Computed values

- bixbyite In2O3 (Ia-3, cubic), indium vacancy (V_In), In site, CN = 6 (O), d_avg = 2.19 Å, M = 0 μB (q = -1), 1 μB (q = -2), metastable at q = -1: DD-r2SCAN (remark: one charge is never the lowest (negative U); a lower electronic state was found; the host also self-traps holes; such values missed their lab check) vertical photoionization energy (hole release from charge -1) 0.82 eV